Within r2SCAN meta-GGA, In8PbSb [P4/m] is found to have a D_calc of 7.62 g/cm³, an E_coh of 2.43 eV per atom and a density of states at the Fermi level of 0.441 per eV per atom.
Within r2SCAN meta-GGA, ZrMoSn [I4/mmm] is found to have a D_calc of 8.29 g/cm³, a decomposition energy ΔEd (compound minus competing phases) of 138 meV per atom, an E_coh of 5.12 eV per atom and a density of states at the Fermi level of 0.78 per eV per atom.